* NaNH2 (space group No. 70): r2SCAN+D3 crystallographic density Dx 1.53 g/cm3, energy relative to the most stable decomposition products -81 meV atom⁻¹ [observed: density 1.39 g/cm³ (orthorhombic)]